Simulation summary

Calculations on PdCoFe in P3m1 with revTPSS yield an electronic density of states near the Fermi level (within about 0.2 eV) of 1.103 states/eV per atom, a mean carrier speed at the Fermi energy of 2.587 10⁵ m/s, a spin polarisation of the electronic states near the Fermi level of -72.43 % and a maximum site-projected spin moment of 2.769 Bohr magnetons.
Calculations on NiIr2Fe in P-6m2 with DFT (PBEsol) yield a cell volume per atom of 12 Å³ per atom.
With LDA (VWN), we obtain for VTiC2 in P4/mmm (remark: doubtful: it includes the strain energy of another functional's geometry) a relative energy vs. R-3m ordering of 25.61 meV per atom.
Calculations on Sn5Ge6Si3 in R3m with DFT (PBEsol) yield a heat of formation of 0.1 eV per atom.
With DFT-LDA, we obtain for Sc2SeTe2 in R-3m a lowest optical-branch frequency at the BZ center (negative for an imaginary mode) of 61.36 cm-1.
With MACE-MPA-0 (machine-learned potential), we obtain for InGa3O6 in Cm (+1.5% biaxial strain in the (010) plane) a cell volume per atom of 12 Å³ per atom.
Calculations on CaNa2Se2 in Ibam with PET-OMat-S+D3(BJ) (machine-learned potential) yield a heat of formation of -1.3 eV per atom.
With PET-OMAD-S (machine-learned potential), we obtain for W7Mo in C2/m (+0.5% biaxial strain in the (001) plane) a cell volume per atom of 16 Å³ per atom.